Computed values

Within r2SCAN+rVV10, the reaction Si-O + HBr → Si-Br + H-O of one molecule with one Si-O bond in amorphous organosilicate dielectric (SiCOH) with a CH2 bridge fraction of 0.25 (model composition Si32C16O48H32) (at one 1.6 Å bond picked as typical, with the attacked Si bonded to 4 O, and the leaving O to 2 Si at an angle of 158° to the bond, at the transition state) (remark: the glass is a bond-switching model; the attacked bond doesn't fully break) is found to have an imaginary wavenumber with the rest of the glass held still of 513 cm-1, a distance from the attacked Si to the leaving O of 1.75 Å, a distance from the attacked Si to the molecule's Br of 3.25 Å, a distance from the molecule's Br to the transferred H of 2.78 Å and a distance from the leaving O to the transferred H of 0.99 Å.

Within r2SCAN+rVV10, the reaction Si-Si + HF → Si-F + H-Si of one molecule with one Si-Si bond in hydrogenated amorphous silicon carbide (SiC:H) with 42% H (modelled as Si40C44H60) (at one 2.49 Å bond picked for a low product, with the attacked Si bonded to 1 H, 2 C and 1 Si, and the leaving Si to 3 C and 1 Si at angles of 98°, 107° and 135° to the bond, at the transition state) (remark: the glass is a bond-switching model) is found to have an imaginary wavenumber with the rest of the glass held still of 270 cm-1, a distance from the attacked Si to the leaving Si of 3.14 Å, a distance from the attacked Si to the molecule's F of 2.37 Å, a distance from the molecule's F to the transferred H of 1.07 Å and a distance from the leaving Si to the transferred H of 2.25 Å.